low-density a-InGaZnO₄ (ρ = 5.53 g/cm³), O atom (bonded to 1 Ga and 3 Zn; to 2 Ga and 2 Zn without the defect; 3.44 Å from the defect) at interstitial H (charge -1; as a hydroxyl; nearest metals In at 2.5 Å, Ga at 2.6 Å, In at 2.8 Å, In at 2.8 Å and Zn at 2.9 Å) | HSE06 on r²SCAN geometries (remark: such values missed their lab check; a learned potential made the glass; it may ionize in a larger cell; metals trap two of the electrons, and in HSE06 such forms are almost never as stable as charge +1) | oxygen-17 quadrupolar coupling C_Q: -2.21 MHz